Calculated properties

| formula | system | theory | remark | intramolecular I–H bond length of the adsorbed species [angstrom] |
|---|---|---|---|---|
| HI/Al-terminated Al$_3$Ta(110) with an I precoverage of 6.5 nm⁻² | 1.4 nm² cell | rev-vdW-DF2 | the layer has a lower arrangement that the search missed | 1.65 |